Computed values

Within PET-OMat-S (machine-learned potential), ordered Si0.5Ge0.25Sn0.25 in R3m is found to have an atomic volume of 24.7 Å^3/atom.
Within DFT (LDA), intermetallic La2CoIn8 in P4/mmm is found to have a density of states within about 0.4 eV of the Fermi energy of 0.461 states/eV per atom.